DFT results

With ωB97M-V/SMD//B3LYP-D4, we obtain for the intermediate in the aqueous cleavage of the B-F bond of [B(OH)F2-F]⁻ by water (helped by HF) (3 further explicit waters, etchant at 1 mol/L, dissociative path; at this point: with the bond broken and nothing in its place) a B-F Wiberg bond order (bond to the leaving group) of 0.09, an intrinsic atomic orbital charge on the central B of 1.11 e and an intrinsic atomic orbital charge on the leaving F of -0.57 e.